When Ni5Be2H2 [I4/mmm] is calculated with DFT-r2SCAN, the density is 7.44 g/cc, the energy above the convex hull of competing phases is 7 meV/atom, the cohesive energy is 4.15 eV/atom and the density of states at the Fermi level is 0.36 per eV per atom. When CaGeSb2 [P4/mmm] is calculated with DFT-r2SCAN, the density is 5.86 g/cc, the energy above the convex hull of competing phases is 262 meV/atom, the cohesive energy is 3.05 eV/atom and the density of states at the Fermi level is 0.56 per eV per atom. We ran r²SCAN+D4 on GeAsSe [C2/m] and found that its density is 4.41 g/cc. When GeAsSe (Pnna) is measured, the density is 5.03 g/cm³ (X-ray density, X-ray diffraction). We ran DFT-PBE on BiCsSe2 [C2/c] and found that its density is 4.68 g/cc, its energy above the convex hull of competing phases is 26 meV/atom and its cohesive energy is 2.88 eV/atom. When BaP3Zr2 [P-3m1] is calculated with DFT-r2SCAN, the density is 5.08 g/cc, the energy above the convex hull of competing phases is 29 meV/atom, the cohesive energy is 5.35 eV/atom and the density of states at the Fermi level is 0.32 per eV per atom. When CuLi5N2 [P6/mmm] is calculated with DFT-r2SCAN, the density is 2.43 g/cc, the energy above the convex hull of competing phases is 7 meV/atom and the cohesive energy is 3.09 eV/atom. We ran DFT-PBEsol on ZrBeGa [P-6m2] and found that its density is 6.28 g/cc and its density of states at the Fermi level is 0.34 per eV per atom. We ran DFT-r2SCAN on Ge2O7Sc2 [C2/c] and found that its density is 5.07 g/cc, its energy above the convex hull of competing phases is 30 meV/atom and its cohesive energy is 5.99 eV/atom. We ran r²SCAN+rVV10 on CdTeZr2 [Fm-3m] and found that its density is 8.05 g/cc, its energy above the convex hull of competing phases is 360 meV/atom, its cohesive energy is 4.21 eV/atom and its density of states at the Fermi level is 0.92 per eV per atom. When BBa2F2LiO3 [P-421m] is calculated with DFT-r2SCAN, the density is 4.99 g/cc and the cohesive energy is 5.70 eV/atom. When CuIn [P6/mmm] is calculated with DFT-r2SCAN, the density is 8.07 g/cc, the energy above the convex hull of competing phases is -2 meV/atom, the cohesive energy is 3.21 eV/atom and the density of states at the Fermi level is 0.32 per eV per atom. When Al3Pd4Zn [R3] is calculated with DFT-r2SCAN, the density is 8.25 g/cc, the energy above the convex hull of competing phases is 33 meV/atom, the cohesive energy is 4.39 eV/atom and the density of states at the Fermi level is 0.40 per eV per atom. When ClHHf [R-3m] is calculated with r²SCAN+rVV10, the density is 8.19 g/cc, the energy above the convex hull of competing phases is 91 meV/atom, the cohesive energy is 4.58 eV/atom and the density of states at the Fermi level is 0.25 per eV per atom. We ran r²SCAN+rVV10 on Ac4Bi3Po [R-3m] and found that its density is 8.98 g/cc, its energy above the convex hull of competing phases is 10 meV/atom, its cohesive energy is 4.53 eV/atom and its density of states at the Fermi level is 0.29 per eV per atom. We ran r²SCAN+rVV10 on HgKScSe3 [Cmcm] and found that its density is 5.48 g/cc, its energy above the convex hull of competing phases is 68 meV/atom and its cohesive energy is 3.61 eV/atom. We ran DFT-r2SCAN on AuRb [P63/mmc] and found that its density is 6.33 g/cc, its energy above the convex hull of competing phases is -10 meV/atom, its cohesive energy is 2.41 eV/atom and its density of states at the Fermi level is 0.34 per eV per atom. In experiments on AuRb (CsCl type, Pm-3m), the density is 6.78 g/cm³. When B2BiO6Sm [P-1] is calculated with DFT-r2SCAN, the density is 6.72 g/cc and the energy above the convex hull of competing phases is 16 meV/atom. When AlCaIr [Cmcm] is calculated with DFT-r2SCAN, the density is 7.21 g/cc, the energy above the convex hull of competing phases is 27 meV/atom, the cohesive energy is 4.99 eV/atom and the density of states at the Fermi level is 0.42 per eV per atom. We ran DFT-r2SCAN on BC5Cs [Amm2] and found that its density is 3.35 g/cc, its cohesive energy is 6.60 eV/atom and its density of states at the Fermi level is 0.006 per eV per atom. When PdBeSi [F-43m] is calculated with DFT-PBEsol, the density is 5.68 g/cc and the density of states at the Fermi level is 0.37 per eV per atom. We ran r²SCAN+rVV10 on CuNaS3Zr [Cmcm] and found that its density is 3.96 g/cc, its energy above the convex hull of competing phases is -18 meV/atom and its cohesive energy is 4.83 eV/atom. When C3Ce2V2 [C2/m] is calculated with DFT-r2SCAN, the density is 6.95 g/cc, the energy above the convex hull of competing phases is 20 meV/atom, the cohesive energy is 6.19 eV/atom and the density of states at the Fermi level is 1.00 per eV per atom. When AuSeTl [P4/nmm] is calculated with r²SCAN+rVV10, the density is 10.96 g/cc, the energy above the convex hull of competing phases is 187 meV/atom and the cohesive energy is 3.06 eV/atom. We ran DFT-PBEsol on Ag3Ca2Mg14 [R-3m] and found that its density is 2.89 g/cc and its density of states at the Fermi level is 0.44 per eV per atom.